Computed values

Q: What does DFT (PBEsol) give for polar orthorhombic (Pca21) Hf0.5Zr0.5O2 with Sc on 6.25% of the cation sites and compensating vacancies on 1.56% of the O sites (σ = 0, single SQS configuration, Hf15Zr15Sc2O63) (remark: not checked against measurements)?
A: The VRH bulk modulus is 211 GPa and the shear modulus G (VRH) is 102 GPa.

Task: estimate the HSE06 hybrid DFT result for polar o-HfO2 co-doped on the cation sublattice with Lu (3.12%) and Nb (3.12%) (σ = 0, single SQS configuration, Hf30LuNbO64) (remark: not checked against measurements).
Answer: VRH bulk modulus 215 GPa and shear modulus G (VRH) 116 GPa

Q: What does r2SCAN meta-GGA give for polar orthorhombic (Pca21) ZrO2 with Sm on 18.8% of the cation sites and compensating vacancies on 4.69% of the O sites (σ = 0, single SQS configuration, Zr26Sm6O61) (remark: not checked against measurements; the polar phase is strongly distorted)?
A: The VRH bulk modulus is 184 GPa and the shear modulus G (VRH) is 78 GPa.

Task: estimate the r2SCAN+rVV10 result for tetragonal (P42/nmc) HfO2 with Sc on 12.5% of the cation sites and Nb on 12.5% of the cation sites (stress-free, one quasi-random Hf24Sc4Nb4O64 cell) (remark: not checked against measurements; the tetragonal cell is distorted, and is tetragonal only on average).
Answer: VRH bulk modulus 186 GPa and shear modulus G (VRH) 39 GPa

Task: estimate the r2SCAN meta-GGA result for polar orthorhombic (Pca21) Hf0.25Zr0.75O2 with Sc on 6.25% of the cation sites and compensating vacancies on 1.56% of the O sites (stress-free, one quasi-random Zr23Hf7Sc2O63 cell) (remark: not checked against measurements).
Answer: VRH bulk modulus 206 GPa and shear modulus G (VRH) 103 GPa

Task: estimate the r2SCAN+rVV10 result for polar orthorhombic (Pca21) Hf0.5Zr0.5O2 with Al on 6.25% of the cation sites and compensating vacancies on 1.56% of the O sites (stress-free, one quasi-random Hf15Zr15Al2O63 cell) (remark: not checked against measurements).
Answer: VRH bulk modulus 201 GPa and shear modulus G (VRH) 92 GPa

Task: estimate the r2SCAN+rVV10 result for P42/nmc tetragonal Hf0.5Zr0.5O2, Sm on 18.8% of cation sites, compensating O vacancies on 4.69% of O sites (σ = 0, single SQS configuration, Hf13Zr13Sm6O61) (remark: not checked against measurements; the tetragonal cell is distorted, and is tetragonal only on average; nearer to cubic than to tetragonal).
Answer: VRH bulk modulus 210 GPa and shear modulus G (VRH) 86 GPa

Task: estimate the r2SCAN+rVV10 result for polar o-HfO2 with 12.5% of the cations replaced by Ti (σ = 0, single SQS configuration, Hf28Ti4O64) (remark: not checked against measurements).
Answer: VRH bulk modulus 196 GPa and shear modulus G (VRH) 113 GPa